Calculated properties

- NbGaCN in P-6m2: r²SCAN mass density 7.400 g/cc, average distance from each atom to its closest neighbor 2.149 Å, a-axis lattice constant 3.057 Å, c 10.46 Å, mean bond length between the Ga site and its 6 nearest neighbours 2.185 Å
- Ti6AlSn in Pmm2: r²SCAN mass density 5.199 g/cc, average distance from each atom to its closest neighbor 2.789 Å, a-axis lattice constant 4.706 Å, b lattice parameter 5.632 Å, c 5.217 Å, mean bond length between the Al site and its 12 nearest neighbours 2.890 Å